{"formula": "NH(a) + O(a) → OH(a) + N(a) on Ir(100)", "xc": "rev-vdW-DF2", "remark": "this method missed its lab check", "activation energy Ea (reference: reactants adsorbed separately) [eV]": 0.46}
{"formula": "the reaction Rh(acac)(cod)* + O* → Rh(acac)* + cyclo[CH(O)CH2CH2CHCHCH2CH2CH]* on Rh(211) precovered with 7.9 O per nm²", "case": "1.78 nm² cell, acac: acetylacetonate, cod: 1,5-cyclooctadiene", "xc": "RPBE//rev-vdW-DF2", "remark": "the surface itself rearranges; the layer rearranges into a higher form than its reference, and a lower one may exist; the barrier may be too high, as the path starts above the reactants' lowest state; the barrier may be too low, as DFT didn't follow the whole path; a lower path may have been missed; DFT didn't follow the whole path", "activation energy Ea (reference: reactants adsorbed separately) [eV]": 4.84}